Calculated properties

* grumiplucite (Bi2HgS4) (C2/m): r²SCAN+rVV10 specific heat c_v at 298 K 0.220 J/g·K
* scheelite-type LuVO4 (I41/a): DFT-r2SCAN specific heat c_v at 298 K 0.380 J/g·K
* CoAuO2 (R-3m): r²SCAN+U specific heat c_v at 298 K 0.253 J/g·K
* MgGe(BO3)2 (R-3): DFT-r2SCAN specific heat c_v at 298 K 0.684 J/g·K
* AlSiAsSe (P3m1): r²SCAN+rVV10 specific heat c_v at 298 K 0.418 J/g·K
* suolunite (Ca2Si2O5(OH)2·H2O): DFT-r2SCAN specific heat c_v at 298 K 0.846 J/g·K
* dwornikite (NiSO4·H2O): r²SCAN+U specific heat c_v at 298 K 0.722 J/g·K
* LiGeNbO5 (Pnma): DFT-r2SCAN specific heat c_v at 298 K 0.580 J/g·K
* Ho2MgSe4 spinel: r²SCAN+rVV10 specific heat c_v at 298 K 0.249 J/g·K
* InAl2Sb3 (Cc): r²SCAN+rVV10 specific heat c_v at 298 K 0.260 J/g·K
* BaS2F10 (C2/c): r²SCAN+rVV10 specific heat c_v at 298 K 0.663 J/g·K
* La3AgSiS7 (P6_3): DFT-r2SCAN specific heat c_v at 298 K 0.348 J/g·K
* cesium periodate (Pnma): DFT-r2SCAN specific heat c_v at 298 K 0.368 J/g·K
* MgCdTe2 (P3m1): r²SCAN+rVV10 specific heat c_v at 298 K 0.244 J/g·K
* Cs2Ba2(CO3)3 (I2_13): DFT-r2SCAN specific heat c_v at 298 K 0.382 J/g·K
* AgZnInTe3 (Cm): r²SCAN+rVV10 specific heat c_v at 298 K 0.217 J/g·K
* BaCaV2O7 (Pnma): DFT-r2SCAN specific heat c_v at 298 K 0.526 J/g·K
* Ca6GeO8 (Fm-3m): DFT-r2SCAN specific heat c_v at 298 K 0.687 J/g·K
* KNdPdO3 (C2/m): DFT-r2SCAN specific heat c_v at 298 K 0.376 J/g·K
* SrAg2RuF8 (P2/m): DFT-r2SCAN specific heat c_v at 298 K 0.470 J/g·K
* sodium tetrahydroxozincate (P2_1/c): DFT-r2SCAN specific heat c_v at 298 K 0.984 J/g·K
* Ag2ZnSnTe4 (I-4): r²SCAN+rVV10 specific heat c_v at 298 K 0.213 J/g·K
* Ba2Sc2O5 (Pnma): DFT-r2SCAN specific heat c_v at 298 K 0.421 J/g·K
* half-Heusler ZrRhBi: DFT-r2SCAN specific heat c_v at 298 K 0.177 J/g·K